Calculated properties

With DFT-r2SCAN, we obtain for an O atom (bonded to 3 Ga and 1 Zn; 3.73 Å from the defect) at an O vacancy holding one H (charge +1; as H on metal; the missing O was bonded to 3 Ga; nearest metals Ga at 1.7 Å, Ga at 2.3 Å, Ga at 2.5 Å, Ga at 2.9 Å and Ga at 3.3 Å) in a-GaZnO (Ga:Zn = 5:1) (remark: not checked against measurements; a learned potential made the glass; without the cell's charged background, about 0.2 eV higher per unit of positive charge; with the core hole its sign may differ) an initial-state contribution to the O 1s binding energy shift from the average over O atoms in the defect-free film of 0.27 eV and a ΔE<sub>B</sub>(O 1s, initial state) with respect to the same site in the defect-free cell of 0.10 eV.
With DFT-r2SCAN, we obtain for an O atom (neighbours Ga at 1.81 Å (which has 4 O), Zn at 2.00 Å (4 O), In at 2.08 Å (5 O); 2.46 Å from the defect) at an O vacancy (charge +2; the missing O was bonded to 1 In, 1 Ga and 1 Zn; nearest metals In at 2.2 Å, Ga at 2.5 Å, Zn at 2.7 Å, Zn at 2.7 Å and In at 3.5 Å) in a-InGaZnO (In:Ga:Zn = 3:2:1) (remark: not checked against measurements; a learned potential made the glass; without the cell's charged background, about 0.2 eV higher per unit of positive charge; with the core hole its sign may differ) an initial-state contribution to the O 1s binding energy shift from the average over O atoms in the defect-free film of 0.38 eV and a ΔE<sub>B</sub>(O 1s, initial state) with respect to the same site in the defect-free cell of 0.38 eV.
With DFT-r2SCAN, we obtain for an O atom (bonded to 4 In; 2.86 Å from the defect) at interstitial H (charge +1; as a hydroxyl; nearest metals In at 2.3 Å, In at 2.6 Å, In at 2.7 Å, In at 2.9 Å and In at 3.3 Å) in a-InGaZnO (In:Ga:Zn = 3:1:1) (remark: not checked against measurements; a learned potential made the glass; includes a lasting rearrangement of the glass; without the cell's charged background, about 0.2 eV higher per unit of positive charge; with the core hole its sign may differ) an initial-state contribution to the O 1s binding energy shift from the average over O atoms in the defect-free film of -0.41 eV and a ΔE<sub>B</sub>(O 1s, initial state) with respect to the same site in the defect-free cell of -0.39 eV.
With DFT-r2SCAN, we obtain for an O atom (bonded to 4 Zn; 2.50 Å from the defect) at interstitial H (charge +1; as a hydroxyl; nearest metals Zn at 2.2 Å, Zn at 2.4 Å, Zn at 2.4 Å, Zn at 2.7 Å and In at 2.7 Å) in amorphous In-Zn oxide (In:Zn = 1:5) (remark: not checked against measurements; a learned potential made the glass; includes a lasting rearrangement of the glass; without the cell's charged background, about 0.2 eV higher per unit of positive charge; with the core hole its sign may differ) an initial-state contribution to the O 1s binding energy shift from the average over O atoms in the defect-free film of 0.48 eV and a ΔE<sub>B</sub>(O 1s, initial state) with respect to the same site in the defect-free cell of 0.22 eV.
With DFT-r2SCAN, we obtain for an O atom (bonded to 1 In and 3 Zn; 3.80 Å from the defect) at an O vacancy (charge 0; the missing O was bonded to 2 In and 1 Zn; nearest metals In at 2.0 Å, In at 2.1 Å, Zn at 2.6 Å, Zn at 2.8 Å and Zn at 3.4 Å) in a-InZnO (In:Zn = 1:3) (remark: not checked against measurements; a learned potential made the glass; it may ionize in a larger cell; with the core hole its sign may differ) an initial-state contribution to the O 1s binding energy shift from the average over O atoms in the defect-free film of 0.12 eV and a ΔE<sub>B</sub>(O 1s, initial state) with respect to the same site in the defect-free cell of -0.10 eV.
With DFT-r2SCAN, we obtain for an O atom (bonded to 2 In and 2 Zn; 2.54 Å from the defect) at an O vacancy holding one H (charge -1; as H on metal; the missing O was bonded to 1 In and 2 Zn; nearest metals Zn at 1.7 Å, In at 1.9 Å, Zn at 2.0 Å, Zn at 3.1 Å and Zn at 3.4 Å) in a-InZnO (In:Zn = 1:1) (remark: not checked against measurements; a learned potential made the glass; it may ionize in a larger cell; metals trap two of the electrons, and in HSE06 such forms are almost never as stable as charge +1; without the cell's charged background, about 0.2 eV higher per unit of positive charge; with the core hole its sign may differ) an initial-state contribution to the O 1s binding energy shift from the average over O atoms in the defect-free film of 0.26 eV and a ΔE<sub>B</sub>(O 1s, initial state) with respect to the same site in the defect-free cell of -0.13 eV.
With DFT-r2SCAN, we obtain for an O atom (bonded to 4 In; 2.68 Å from the defect) at interstitial H (charge -1; as H on metal; nearest metals In at 1.8 Å, In at 1.9 Å, In at 3.0 Å, In at 3.1 Å and In at 3.1 Å) in a-InGaO (In:Ga = 3:1) (remark: not checked against measurements; a learned potential made the glass; usually not the lowest form at this charge; without the cell's charged background, about 0.2 eV higher per unit of positive charge; with the core hole its sign may differ) an initial-state contribution to the O 1s binding energy shift from the average over O atoms in the defect-free film of 0.28 eV and a ΔE<sub>B</sub>(O 1s, initial state) with respect to the same site in the defect-free cell of -0.17 eV.
Calculations on an O atom (bonded to 1 Ga and 3 Zn; 2.71 Å from the defect) at an O vacancy holding one H (charge -1; as H on metal; the missing O was bonded to 1 Ga and 3 Zn; nearest metals Zn at 1.8 Å, Zn at 1.9 Å, Zn at 1.9 Å, Ga at 2.3 Å and Zn at 3.2 Å) in a-GaZnO (Ga:Zn = 1:2) with DFT-r2SCAN (remark: not checked against measurements; a learned potential made the glass; metals trap two of the electrons, and in HSE06 such forms are almost never as stable as charge +1; without the cell's charged background, about 0.2 eV higher per unit of positive charge; with the core hole its sign may differ) yield an initial-state contribution to the O 1s binding energy shift from the average over O atoms in the defect-free film of 0.02 eV and a ΔE<sub>B</sub>(O 1s, initial state) with respect to the same site in the defect-free cell of -0.16 eV.
With DFT-r2SCAN, we obtain for an O atom (neighbours Ga at 1.89 Å (which has 5 O), Ga at 2.00 Å (5 O), In at 2.18 Å (7 O), In at 2.29 Å (6 O)) in a-InGaO (In:Ga = 1:1) (defect-free, melt-quenched sample 8) (remark: not checked against measurements; a learned potential made the glass) an initial-state contribution to the O 1s binding energy shift from the average over O atoms in the defect-free film of -0.09 eV.
With DFT-r2SCAN, we obtain for an O atom (bonded to 1 In, 1 Ga and 1 Zn; to 2 In and 1 Ga without the defect; 2.50 Å from the defect) at interstitial H (charge -1; as a hydroxyl; nearest metals Zn at 2.3 Å, Zn at 2.4 Å, In at 2.4 Å, Zn at 2.5 Å and Ga at 3.3 Å) in a-InGaZnO (In:Ga:Zn = 2:1:2) (remark: not checked against measurements; a learned potential made the glass; it may ionize in a larger cell; metals trap two of the electrons, and in HSE06 such forms are almost never as stable as charge +1; without the cell's charged background, about 0.2 eV higher per unit of positive charge; with the core hole its sign may differ) an initial-state contribution to the O 1s binding energy shift from the average over O atoms in the defect-free film of -0.20 eV and a ΔE<sub>B</sub>(O 1s, initial state) with respect to the same site in the defect-free cell of -0.18 eV.
With DFT-r2SCAN, we obtain for an O atom (bonded to 4 In; 3.59 Å from the defect) at an O vacancy holding two H (charge +2; as one H on metal and a hydroxyl; the missing O was bonded to 2 In and 1 Zn; nearest metals Zn at 1.9 Å, In at 2.3 Å, In at 2.5 Å, Zn at 2.7 Å and In at 3.4 Å) in a-InZnO (In:Zn = 5:1) (remark: not checked against measurements; a learned potential made the glass; without the cell's charged background, about 0.2 eV higher per unit of positive charge; with the core hole its sign may differ) an initial-state contribution to the O 1s binding energy shift from the average over O atoms in the defect-free film of -0.06 eV and a ΔE<sub>B</sub>(O 1s, initial state) with respect to the same site in the defect-free cell of 0.11 eV.
With DFT-r2SCAN, we obtain for an O atom (bonded to 3 Ga; 3.88 Å from the defect) at an O vacancy (charge +2; the missing O was bonded to 3 Ga; nearest metals Ga at 1.8 Å, Ga at 2.1 Å, Ga at 2.4 Å, Ga at 2.8 Å and Ga at 3.3 Å) in Ga<sub>2</sub>O<sub>3</sub> in the amorphous state (remark: not checked against measurements; a learned potential made the glass; the structure isn't a minimum in HSE06; includes a lasting rearrangement of the glass; without the cell's charged background, about 0.2 eV higher per unit of positive charge; with the core hole its sign may differ) an initial-state contribution to the O 1s binding energy shift from the average over O atoms in the defect-free film of 0.04 eV and a ΔE<sub>B</sub>(O 1s, initial state) with respect to the same site in the defect-free cell of 0.25 eV.
With DFT-r2SCAN, we obtain for an O atom (bonded to 1 In, 1 Ga and 1 Zn; 3.10 Å from the defect) at an O vacancy holding one H (charge -1; as H on metal; the missing O was bonded to 2 In and 2 Zn; nearest metals Zn at 1.8 Å, Zn at 2.0 Å, In at 2.1 Å, In at 2.6 Å and Zn at 3.8 Å) in InGaZnO<sub>4</sub> in the amorphous state (remark: not checked against measurements; a learned potential made the glass; it may ionize in a larger cell; metals trap two of the electrons, and in HSE06 such forms are almost never as stable as charge +1; without the cell's charged background, about 0.2 eV higher per unit of positive charge; with the core hole its sign may differ) an initial-state contribution to the O 1s binding energy shift from the average over O atoms in the defect-free film of 0.18 eV and a ΔE<sub>B</sub>(O 1s, initial state) with respect to the same site in the defect-free cell of 0.20 eV.
With DFT-r2SCAN, we obtain for an O atom (bonded to 1 In, 1 Ga and 2 Zn; 2.61 Å from the defect) at an O vacancy holding two H (charge +2; as one H on metal and a hydroxyl; the missing O was bonded to 2 In and 2 Zn; nearest metals In at 1.9 Å, Zn at 2.1 Å, Zn at 2.2 Å, In at 2.6 Å and Zn at 3.7 Å) in a-InGaZnO (In:Ga:Zn = 5:1:3) (remark: not checked against measurements; a learned potential made the glass; without the cell's charged background, about 0.2 eV higher per unit of positive charge; with the core hole its sign may differ) an initial-state contribution to the O 1s binding energy shift from the average over O atoms in the defect-free film of 0.52 eV and a ΔE<sub>B</sub>(O 1s, initial state) with respect to the same site in the defect-free cell of 0.33 eV.
With DFT-r2SCAN, we obtain for an O atom (neighbours Ga at 1.88 Å (which has 4 O), Zn at 1.97 Å (4 O), Zn at 2.01 Å (3 O), Zn at 2.03 Å (4 O); 3.19 Å from the defect) at an O vacancy (charge +2; the missing O was bonded to 2 Ga and 1 Zn; nearest metals Zn at 2.3 Å, Ga at 2.9 Å, Ga at 2.9 Å, Zn at 3.0 Å and Zn at 3.2 Å) in a-GaZnO (Ga:Zn = 1:5) (remark: not checked against measurements; a learned potential made the glass; includes a lasting rearrangement of the glass; without the cell's charged background, about 0.2 eV higher per unit of positive charge; with the core hole its sign may differ) an initial-state contribution to the O 1s binding energy shift from the average over O atoms in the defect-free film of 0.41 eV and a ΔE<sub>B</sub>(O 1s, initial state) with respect to the same site in the defect-free cell of 0.85 eV.
Calculations on an O atom (bonded to 2 In, 1 Ga and 1 Zn; 2.95 Å from the defect) at an O vacancy holding one H (charge +1; as H on metal; the missing O was bonded to 1 In, 1 Ga and 1 Zn; nearest metals Zn at 2.0 Å, Ga at 2.0 Å, In at 2.9 Å, Ga at 3.1 Å and Ga at 3.2 Å) in a-InGaZnO (In:Ga:Zn = 1:2:1) with DFT-r2SCAN (remark: not checked against measurements; a learned potential made the glass; without the cell's charged background, about 0.2 eV higher per unit of positive charge; with the core hole its sign may differ) yield an initial-state contribution to the O 1s binding energy shift from the average over O atoms in the defect-free film of -0.04 eV and a ΔE<sub>B</sub>(O 1s, initial state) with respect to the same site in the defect-free cell of 0.09 eV.
Calculations on an O atom (bonded to 2 Ga and 1 Zn; 2.62 Å from the defect) at interstitial H (charge -1; as a hydroxyl; nearest metals Zn at 2.5 Å, Zn at 2.6 Å, Zn at 3.0 Å, Ga at 3.0 Å and Zn at 3.2 Å) in a-GaZnO (Ga:Zn = 1:1) with DFT-r2SCAN (remark: not checked against measurements; a learned potential made the glass; metals trap two of the electrons; without the cell's charged background, about 0.2 eV higher per unit of positive charge; with the core hole its sign may differ) yield an initial-state contribution to the O 1s binding energy shift from the average over O atoms in the defect-free film of 0.24 eV and a ΔE<sub>B</sub>(O 1s, initial state) with respect to the same site in the defect-free cell of 0.01 eV.
Calculations on an O atom (bonded to 2 In and 1 Ga; 2.53 Å from the defect) at an O vacancy holding two H (charge 0; as two H on metals; the missing O was bonded to 2 Ga and 1 Zn; nearest metals Ga at 1.6 Å, Ga at 2.1 Å, Zn at 2.1 Å, Ga at 3.2 Å and In at 3.5 Å) in a-InGaZnO (In:Ga:Zn = 10:1:1) with DFT-r2SCAN (remark: not checked against measurements; a learned potential made the glass; includes a lasting rearrangement of the glass; with the core hole its sign may differ) yield an initial-state contribution to the O 1s binding energy shift from the average over O atoms in the defect-free film of -0.01 eV and a ΔE<sub>B</sub>(O 1s, initial state) with respect to the same site in the defect-free cell of -0.39 eV.
With DFT-r2SCAN, we obtain for an O atom (bonded to 3 Ga; 2.69 Å from the defect) at an O vacancy holding one H (charge +1; as H on metal; the missing O was bonded to 1 In, 2 Ga and 1 Zn; nearest metals Ga at 1.8 Å, Zn at 2.1 Å, Ga at 2.3 Å, In at 2.4 Å and Ga at 3.5 Å) in a-InGaZnO (In:Ga:Zn = 1:4:1) (remark: not checked against measurements; a learned potential made the glass; without the cell's charged background, about 0.2 eV higher per unit of positive charge; with the core hole its sign may differ) an initial-state contribution to the O 1s binding energy shift from the average over O atoms in the defect-free film of -0.22 eV and a ΔE<sub>B</sub>(O 1s, initial state) with respect to the same site in the defect-free cell of 0.18 eV.
With DFT-r2SCAN, we obtain for an O atom (bonded to 3 Ga; 3.99 Å from the defect) at an O vacancy holding two H (charge 0; as two H on metals; the missing O was bonded to 1 In and 2 Ga; nearest metals Ga at 2.0 Å, In at 2.0 Å, Ga at 2.4 Å, Ga at 3.0 Å and Ga at 3.2 Å) in a-InGaO (In:Ga = 1:5) (remark: not checked against measurements; a learned potential made the glass; with the core hole its sign may differ) an initial-state contribution to the O 1s binding energy shift from the average over O atoms in the defect-free film of 0.37 eV and a ΔE<sub>B</sub>(O 1s, initial state) with respect to the same site in the defect-free cell of 0.13 eV.
Calculations on an O atom (bonded to 1 In and 2 Ga; 2.64 Å from the defect) at an O vacancy holding one H (charge -1; as H on metal; the missing O was bonded to 2 In, 1 Ga and 1 Zn; nearest metals Ga at 2.1 Å, In at 2.2 Å, Zn at 2.2 Å, In at 2.4 Å and Zn at 3.2 Å) in a-InGaZnO (In:Ga:Zn = 1:3:2) with DFT-r2SCAN (remark: not checked against measurements; a learned potential made the glass; it may ionize in a larger cell; metals trap two of the electrons, and in HSE06 such forms are almost never as stable as charge +1; without the cell's charged background, about 0.2 eV higher per unit of positive charge; with the core hole its sign may differ) yield an initial-state contribution to the O 1s binding energy shift from the average over O atoms in the defect-free film of 0.24 eV and a ΔE<sub>B</sub>(O 1s, initial state) with respect to the same site in the defect-free cell of 0.04 eV.
Calculations on an O atom (bonded to 4 In; 2.87 Å from the defect) at an O vacancy holding one H (charge -1; as H on metal; the missing O was bonded to 1 In, 1 Ga and 2 Zn; nearest metals Ga at 1.7 Å, Zn at 1.9 Å, Zn at 1.9 Å, In at 2.6 Å and Ga at 3.2 Å) in amorphous In-Ga-Zn oxide (In:Ga:Zn = 4:2:3) with DFT-r2SCAN (remark: not checked against measurements; a learned potential made the glass; metals trap two of the electrons, and in HSE06 such forms are almost never as stable as charge +1; without the cell's charged background, about 0.2 eV higher per unit of positive charge; with the core hole its sign may differ) yield an initial-state contribution to the O 1s binding energy shift from the average over O atoms in the defect-free film of -0.03 eV and a ΔE<sub>B</sub>(O 1s, initial state) with respect to the same site in the defect-free cell of -0.03 eV.
With DFT-r2SCAN, we obtain for an O atom (bonded to 3 In and 1 Zn; 3.64 Å from the defect) at interstitial H (charge +1; as a hydroxyl; nearest metals In at 2.5 Å, In at 2.5 Å, Ga at 2.5 Å, Ga at 2.5 Å and In at 2.9 Å) in a-InGaZnO (In:Ga:Zn = 2:1:1) (remark: not checked against measurements; a learned potential made the glass; without the cell's charged background, about 0.2 eV higher per unit of positive charge; with the core hole its sign may differ) an initial-state contribution to the O 1s binding energy shift from the average over O atoms in the defect-free film of 0.03 eV and a ΔE<sub>B</sub>(O 1s, initial state) with respect to the same site in the defect-free cell of 0.15 eV.
With DFT-r2SCAN, we obtain for an O atom (bonded to 2 In and 1 Ga; 3.11 Å from the defect) at an O vacancy (charge +2; the missing O was bonded to 2 In and 1 Ga; nearest metals Ga at 2.2 Å, In at 2.3 Å, In at 2.4 Å, Zn at 3.0 Å and In at 3.0 Å) in a-InGaZnO (In:Ga:Zn = 4:1:1) (remark: not checked against measurements; a learned potential made the glass; includes a lasting rearrangement of the glass; without the cell's charged background, about 0.2 eV higher per unit of positive charge; with the core hole its sign may differ) an initial-state contribution to the O 1s binding energy shift from the average over O atoms in the defect-free film of -0.14 eV and a ΔE<sub>B</sub>(O 1s, initial state) with respect to the same site in the defect-free cell of -0.23 eV.
Calculations on an O atom (bonded to 4 In; to 3 In without the defect; 3.92 Å from the defect) at an O vacancy (charge +2; the missing O was bonded to 3 In and 1 Ga; nearest metals Ga at 1.8 Å, In at 2.1 Å, In at 2.1 Å, In at 2.6 Å and Ga at 3.8 Å) in amorphous In-Ga oxide (In:Ga = 2:1) with DFT-r2SCAN (remark: not checked against measurements; a learned potential made the glass; includes a lasting rearrangement of the glass; without the cell's charged background, about 0.2 eV higher per unit of positive charge; with the core hole its sign may differ) yield an initial-state contribution to the O 1s binding energy shift from the average over O atoms in the defect-free film of 0.02 eV and a ΔE<sub>B</sub>(O 1s, initial state) with respect to the same site in the defect-free cell of 0.51 eV.
With DFT-r2SCAN, we obtain for an O atom (bonded to 3 In and 2 Zn; to 2 In and 2 Zn without the defect; 3.89 Å from the defect) at an O vacancy (charge +2; the missing O was bonded to 4 In and 1 Zn; nearest metals In at 2.3 Å, In at 2.3 Å, Zn at 2.4 Å, In at 2.4 Å and In at 2.5 Å) in a-InZnO (In:Zn = 2:1) (remark: not checked against measurements; a learned potential made the glass; without the cell's charged background, about 0.2 eV higher per unit of positive charge; with the core hole its sign may differ) an initial-state contribution to the O 1s binding energy shift from the average over O atoms in the defect-free film of 0.03 eV and a ΔE<sub>B</sub>(O 1s, initial state) with respect to the same site in the defect-free cell of 0.14 eV.
Calculations on an O atom (bonded to 3 Zn; 2.93 Å from the defect) at an O vacancy holding one H (charge +1; as H on metal; the missing O was bonded to 4 Zn; nearest metals Zn at 2.0 Å, Zn at 2.0 Å, Zn at 2.9 Å, Zn at 2.9 Å and Zn at 3.3 Å) in amorphous In-Ga-Zn oxide (In:Ga:Zn = 1:3:6) with DFT-r2SCAN (remark: not checked against measurements; a learned potential made the glass; without the cell's charged background, about 0.2 eV higher per unit of positive charge; with the core hole its sign may differ) yield an initial-state contribution to the O 1s binding energy shift from the average over O atoms in the defect-free film of -0.36 eV and a ΔE<sub>B</sub>(O 1s, initial state) with respect to the same site in the defect-free cell of 0.11 eV.
With DFT-r2SCAN, we obtain for an O atom (bonded to 2 In and 2 Zn; 2.93 Å from the defect) at an O vacancy (charge 0; the missing O was bonded to 1 In and 3 Zn; nearest metals Zn at 1.7 Å, In at 2.4 Å, Zn at 2.4 Å, Zn at 2.7 Å and Zn at 3.0 Å) in a-InZnO (In:Zn = 1:2) (remark: not checked against measurements; a learned potential made the glass; with the core hole its sign may differ) an initial-state contribution to the O 1s binding energy shift from the average over O atoms in the defect-free film of 0.45 eV and a ΔE<sub>B</sub>(O 1s, initial state) with respect to the same site in the defect-free cell of 0.17 eV.
With DFT-r2SCAN, we obtain for an O atom (bonded to 4 In; 3.74 Å from the defect) at interstitial H (charge +1; as a hydroxyl; nearest metals In at 2.6 Å, In at 2.6 Å, In at 2.6 Å, In at 2.7 Å and In at 2.8 Å) in In<sub>2</sub>O<sub>3</sub> in the amorphous state (remark: not checked against measurements; a learned potential made the glass; without the cell's charged background, about 0.2 eV higher per unit of positive charge; with the core hole its sign may differ) an initial-state contribution to the O 1s binding energy shift from the average over O atoms in the defect-free film of 0.28 eV and a ΔE<sub>B</sub>(O 1s, initial state) with respect to the same site in the defect-free cell of 0.10 eV.
Calculations on an O atom (bonded to 2 In and 2 Zn; 3.03 Å from the defect) at an O vacancy (charge 0; the missing O was bonded to 4 Zn; nearest metals Zn at 1.5 Å, Zn at 1.6 Å, Zn at 1.7 Å, Zn at 2.9 Å and Zn at 3.2 Å) in a-InGaZnO (In:Ga:Zn = 5:1:6) with DFT-r2SCAN (remark: not checked against measurements; a learned potential made the glass; with the core hole its sign may differ) yield an initial-state contribution to the O 1s binding energy shift from the average over O atoms in the defect-free film of 0.04 eV and a ΔE<sub>B</sub>(O 1s, initial state) with respect to the same site in the defect-free cell of -0.04 eV.
With DFT-r2SCAN, we obtain for an O atom (bonded to 1 In and 2 Ga; 3.22 Å from the defect) at an O vacancy (charge 0; the missing O was bonded to 1 In and 2 Ga; nearest metals Ga at 1.6 Å, In at 1.7 Å, Ga at 2.2 Å, Zn at 2.9 Å and In at 3.1 Å) in a-InGaZnO (In:Ga:Zn = 2:3:1) (remark: not checked against measurements; a learned potential made the glass; with the core hole its sign may differ) an initial-state contribution to the O 1s binding energy shift from the average over O atoms in the defect-free film of -0.05 eV and a ΔE<sub>B</sub>(O 1s, initial state) with respect to the same site in the defect-free cell of -0.15 eV.
Calculations on an O atom (bonded to 1 In and 2 Ga; 2.77 Å from the defect) at an O vacancy holding one H (charge +1; as H on metal; the missing O was bonded to 1 In and 2 Ga; nearest metals Ga at 1.7 Å, In at 2.2 Å, Ga at 2.4 Å, In at 3.2 Å and Ga at 3.6 Å) in a-InGaO (In:Ga = 1:2) with DFT-r2SCAN (remark: not checked against measurements; a learned potential made the glass; without the cell's charged background, about 0.2 eV higher per unit of positive charge; with the core hole its sign may differ) yield an initial-state contribution to the O 1s binding energy shift from the average over O atoms in the defect-free film of 0.13 eV and a ΔE<sub>B</sub>(O 1s, initial state) with respect to the same site in the defect-free cell of 0.12 eV.